Computed values

When unstrained C (diamond, Fd-3m) is measured, the static permittivity is 5.7 (dc). With DFT-PBEsol, we obtain for diamond (carbon) (+1.5% equibiaxial strain in (001)) a static dielectric constant κ of 5.9.